crystal  symmetry  case  theory  unit cell dimension a [angstrom]  c [angstrom]  mass per unit volume [g/cc]  average nearest-neighbor distance [angstrom]  shortest P nearest-neighbour distance [angstrom]  maximum first-shell P–neighbour separation r_max [angstrom]
PNbS4  I-4  +1% biaxial strain in the (001) plane  DFT-PBEsol  5.644  9.361  2.808  2.164  2.135  2.135